Computed values

- O diffusion along the coincidence interface of Rh(111) with N-terminated wurtzite AlN(000-1), matched at 4:3 surface cells, rotated by 30°, AlN strained by -0.1% and -0.1%: r²SCAN (remark: this method missed its lab check; an idealized interface) E(substitutional O) − E(most stable O state there) 0.00 eV